DFT results

* C2/c GdNbO<sub>4</sub>(010) on top of R-3c Ga<sub>2</sub>O<sub>3</sub>(01-12): r2SCAN+rVV10 work of separation per unit area 2.11 J/m², shortest interatomic distance across the interface 1.93 Å, interfacial dipole energy -0.584 eV
* titanium boride Ti<sub>5</sub>B<sub>6</sub> (Cmmm, no. 65), (010) facet: r²SCAN surface formation energy 2.18 J/m²